Computed values

Calculations on Sr2NiF8 (C2/m) with r²SCAN+U yield a ∂E_g/∂p of -17.4 meV/GPa, a computed band-gap deformation potential dE_g/d ln V of 1.03 eV, a computed direct band gap deformation potential ∂E_g,dir/∂ln V of 0.95 eV and a bulk modulus under hydrostatic loading of 59.3 GPa.
Calculations on La2RhP (Amm2, no. 38) with r2SCAN yield a La 5d partial density of states at the Fermi level per eV per La atom of 0.13, a La 4f partial density of states at the Fermi level per eV per La atom of 0.026, a Rh 4d partial density of states at the Fermi level per eV per Rh atom of 0.11 and a P 3p partial density of states at the Fermi level per eV per P atom of 0.073.
With HSE06, we obtain for BiGa2CrO6 (C2/c, no. 15) a largest absolute integrated magnetization in any Cr atomic sphere of 2.47 Bohr magnetons.
With r²SCAN+rVV10, we obtain for Mg2CdSeS2 (Cmc21, no. 36) a c-axis electron effective mass of 0.25 mₑ, an a-axis electron effective mass of 0.25 mₑ and an electron m* (∥ b) of 0.26 mₑ.
With r2SCAN, we obtain for Zr2Se3 (Cc, no. 9) a Zr 4d orbital occupancy per atom of 3.0, a Se 4p orbital occupancy per atom of 4.5 and a barycentre of the filled part of the Se 4p band referenced to the Fermi energy of -4.03 eV.
Calculations on C18H14OS2 (P-1, no. 2) with r²SCAN+rVV10 yield a principal EFG component V_zz at the O site of 14.5 ×10²¹ V/m², an electric field gradient asymmetry η at the oxygen nucleus of 0.42, an O quadrupolar coupling magnitude of 8.99 MHz and a max. NQR freq. (O) of 2.61 MHz.
Calculations on CaHfGe2O7 (C2, no. 5) with r2SCAN yield an electron effective mass m* of 0.47 mₑ.
With r2SCAN, we obtain for MgZr5Rh6 (Immm) an average Bader charge of Mg of 1.57 e, an average Bader charge of Zr of 1.61 e and an average Bader charge of Rh of -1.61 e.
Calculations on Ta2PdSe4S2 (C2/m, no. 12) with r²SCAN+rVV10 yield a S quadrupolar coupling magnitude of 3.06 MHz and a max. NQR freq. (S) of 1.70 MHz.
With r²SCAN+U+rVV10, we obtain for PbCrSn2Cl8 (P-1, no. 2) a conduction-band density-of-states effective mass of 5.9 mₑ, a conduction-band effective DOS at 300 K of 3.6e+20 cm⁻³, an energy offset of the next same-spin conduction band of 0.70 eV, an effective mass (holes) of 7.0 mₑ, a density of states effective mass of holes of 7.0 mₑ and a N_v at 300 K of 4.6e+20 cm⁻³.
Calculations on KAcTiO4 (P4/nmm, no. 129) with r2SCAN yield an electron effective mass in the ab plane of 0.61 mₑ.
Calculations on Y7InSe5 (Cmcm, no. 63) with r²SCAN+rVV10 yield a (ρλ)_max (worst transport axis) of 48.9 ×10⁻¹⁶ Ω m².
Calculations on BiTiTaO6 (P-31c, no. 163) with r2SCAN yield an E_g (r2SCAN, no SOC) of 2.12 eV.
Calculations on Sr3Pd4Zn2 (C2/m, no. 12) with r2SCAN yield a Sr 4d partial density of states at the Fermi level per eV per Sr atom of 0.46, a Pd 4d partial density of states at the Fermi level per eV per Pd atom of 0.17 and a Zn 3d partial density of states at the Fermi level per eV per Zn atom of 0.009.
With r2SCAN, we obtain for Ca2NiPt3Al4 (P-4m2, no. 115) an imaginary part of the interband dielectric function at 3 eV of 6.0 and an imaginary part of the interband dielectric function at 5 eV of 5.4.
Calculations on C2H2N8O3Pb (C2/c, no. 15) with r²SCAN+rVV10 yield an energy offset between the first and second valence bands of 0.00 eV.
With r²SCAN+rVV10, we obtain for β-GeSe2 (P21/c) a C46 of -0.9 GPa.
Calculations on C20H24Cl4N2O4Pd (P-1, no. 2) with r²SCAN+rVV10 yield an enthalpy of formation of -0.34 eV/atom.
With r²SCAN+rVV10, we obtain for Cs3LiMg2Cl8 (P-3m1) a Cs 5p orbital occupancy per atom of 6.0, a band center ε_5p − E_VBM of occupied Cs states of -5.68 eV, a Cl 3p orbital occupancy per atom of 5.8 and a band center ε_3p − E_VBM of occupied Cl states of -0.88 eV.
With r2SCAN, we obtain for TbDyAg2O4 (P-3m1, no. 164) an electron effective mass m* of 0.60 mₑ.
Calculations on BiNpCl6 (R-3) with r²SCAN+rVV10 yield a hole eff. mass (ab plane) of 7.8 mₑ and a hole effective mass along the c axis of 16 mₑ.
With r2SCAN, we obtain for Mg5HfPd6 (Immm, no. 71) a Hf 5d orbital occupancy per atom of 3.0, a barycentre of the filled part of the Hf 5d band referenced to the Fermi energy of -3.19 eV, a Pd 4d orbital occupancy per atom of 9.5 and a barycentre of the filled part of the Pd 4d band referenced to the Fermi energy of -3.45 eV.
Calculations on Ti4Fe3Co2 (P-3m1, no. 164) with r2SCAN yield a wavelength of the dip in reflectivity of 580 nm and a reflectance at the dip of 50 %.
With r²SCAN+rVV10, we obtain for C32H24N2O8Rh2 (C2/m, no. 12) a conduction-band density-of-states effective mass of 5.6 mₑ, a conduction-band effective DOS at 300 K of 3.3e+20 cm⁻³, a CB1–CB2 separation of 0.43 eV, an effective mass (holes) of 2.5 mₑ, a density of states effective mass of holes of 8.1 mₑ and a N_v at 300 K of 5.7e+20 cm⁻³.
With r2SCAN, we obtain for BiMn2Se4 (Cmcm) a barycentre of the filled part of the Se 4p band referenced to the Fermi energy of -3.06 eV.
With r2SCAN, we obtain for Sc4ZrPd (P4/mmm, no. 123) a Pd quadrupolar coupling magnitude of 63.1 MHz and a max. NQR freq. (Pd) of 18.9 MHz.
Calculations on CeTeS (Pnma, no. 62) with r²SCAN+rVV10 yield an enthalpy of formation of -1.78 eV/atom.
Calculations on La2MgPt3Zn4 (P-4m2, no. 115) with r2SCAN yield a bulk modulus B_0 of 98 GPa.
With r2SCAN, we obtain for La2Ru3Si5 (P4/mnc, no. 128) a Si 3p orbital occupancy per atom of 2.7 and a barycentre of the filled part of the Si 3p band referenced to the Fermi energy of -3.68 eV.
With r2SCAN, we obtain for CsBa(O2)2 (I41/amd, no. 141) a computed band gap in the semiconducting spin channel of 4.52 eV.
With r2SCAN, we obtain for Co2RhPt3 (Cmmm, no. 65) a Co 3d orbital occupancy per atom of 7.6, a barycentre of the filled part of the Co 3d band referenced to the Fermi energy of -2.82 eV, a Rh 4d orbital occupancy per atom of 8.2, a barycentre of the filled part of the Rh 4d band referenced to the Fermi energy of -2.72 eV, a Pt 5d orbital occupancy per atom of 9.0 and a barycentre of the filled part of the Pt 5d band referenced to the Fermi energy of -3.75 eV.
Calculations on KVO(PO4) (Pna21, no. 33) with r²SCAN+U yield a computed bandgap energy of 1.28 eV.